When an As-on-Si substitution (As_Si) (site 2 of 3) in Ni2Si3V [R3m] (sublattice concentration 1/12) is calculated with r2SCAN, the substitution energy is 0.8 eV.
We ran r2SCAN on a Ru-on-Co substitution (RuCo) (next to 10 Co and 2 Cu) in Co6Cu [C2/m] (sublattice concentration 1/30) and found that its substitution energy is 0.5 eV.
We ran HSE06 on a Ru-on-Pt substitution (RuPt) in PtTe [R-3m] (sublattice concentration 1/14) (remark: doubtful: it includes the strain energy of another functional's geometry) and found that its substitution energy is 1.5 eV.
We ran OFR2 on a Se-on-P substitution (SeP) (9-fold site) in CaP4Ru6 [P-6m2] (sublattice concentration 1/12) (remark: doubtful: it includes the strain energy of another functional's geometry) and found that its substitution energy is 2.0 eV.
We ran PBEsol on a P-on-C substitution (PC) in CClO2Pb [C2/m] (sublattice concentration 1/8) (remark: doubtful: the cell's symmetry or starting geometry may have kept it from a lower structure) and found that its substitution energy is 0.4 eV.
We ran r²SCAN+SOC on an I-on-Te substitution (ITe) in Cd3PbSe3Te [Pmm2] (sublattice concentration 1/4) (remark: doubtful: it includes the strain energy of another functional's geometry) and found that its substitution energy is 0.8 eV.
We ran MACE-MPA-0 (machine-learned potential) on an Au-on-Mg substitution (AuMg) (site 4 of 5) in ordered Mg3In0.75Ga0.25 [P4/mmm] (sublattice concentration 1/48) and found that its substitution energy is -0.8 eV.
We ran PBEsol on a Ge-on-C substitution (GeC) (next to 3 Si and 1 Ti) in C5NbSi2Ti2 [P3m1] (sublattice concentration 1/15) and found that its substitution energy is 1.4 eV.
When a S-on-Te substitution (STe) (site 2 of 3) in Cd3SeTe2 [P-4m2] (sublattice concentration 1/8) is calculated with r2SCAN, the substitution energy is -0.4 eV.
We ran r2SCAN on a Ni-on-Co substitution (NiCo) in Al9CoMoRu [R3] (sublattice concentration 1/4) (remark: doubtful: the cells may differ in a second way, such as a distortion that only some of them made, so their differences needn't come from the stated change) and found that its substitution energy is -0.6 eV.
When a Cd-on-Zn substitution (CdZn) in Sb3ZnZr5 [P63/mcm] (sublattice concentration 1/4) is calculated with PBEsol, the substitution energy is 0.8 eV.
When an Au-on-Si substitution (AuSi) (site 2 of 2) in alpha-silicon nitride (sublattice concentration 1/12) is calculated with r2SCAN, the substitution energy is 10.3 eV.
When La substituting for Sr in Sr2Pt3AgAl4 [P-4m2] (1 in 8) is calculated with PET-OMAD-S (machine-learned potential), the substitution energy is -0.6 eV.
We ran PBEsol on a Ge-on-Zn substitution (GeZn) in stannite-type CZTS (sublattice concentration 1/4) and found that its substitution energy is 2.0 eV.
We ran PET-OMat-S (machine-learned potential) on a Zr-on-Hf substitution (ZrHf) in As2CrHf [P-3m1] (sublattice concentration 1/8) and found that its substitution energy is -0.3 eV.
We ran r2SCAN on As substituting for Te (5-fold site) in CsRbTe3 [Cc] (1 in 18) (remark: doubtful: it includes the strain energy of another functional's geometry) and found that its substitution energy is 0.6 eV.
When a Sn-on-Pt substitution (SnPt) (11-fold site) in diplatinum silicide [P31m] (sublattice concentration 1/18) is calculated with HSE06 (remark: doubtful: the cell's symmetry or starting geometry may have kept it from a lower structure), the substitution energy is 2.4 eV.
We ran PBEsol on a Zn-on-Cu substitution (ZnCu) in CuSc2Si3 [Fmmm] (sublattice concentration 1/6) and found that its substitution energy is 0.6 eV.
We ran PBEsol on Te substituting for Sb (next to 4 In) in In4AlAs3Sb2 [R3m] (1 in 8) and found that its substitution energy is -0.1 eV.
We ran HSE06 on a Ga-on-Pt substitution (Ga_Pt) in A15 PtV3 [Pm-3n] (sublattice concentration 1/8) and found that its substitution energy is 0.5 eV.
We ran PET-MAD-S 1.6 (machine-learned potential) on an In-on-Ga substitution (InGa) in niobium gallium carbide [R-3m] (sublattice concentration 1/7) and found that its substitution energy is 0.4 eV.
We ran PBEsol on Pb substituting for Al in SrAl2P2 [P63/mmc] (1 in 12) and found that its substitution energy is 1.4 eV.
When a P-on-Si substitution (PSi) (site 2 of 8) in Ge2Si4Sn [C2] (sublattice concentration 1/16) is calculated with r2SCAN, the substitution energy is 0.5 eV.
We ran LDA on an In-on-Zn substitution (InZn) (site 3 of 3) in AlZn7 [P-6m2] (sublattice concentration 1/21) (remark: doubtful: it includes the strain energy of another functional's geometry) and found that its substitution energy is 0.8 eV.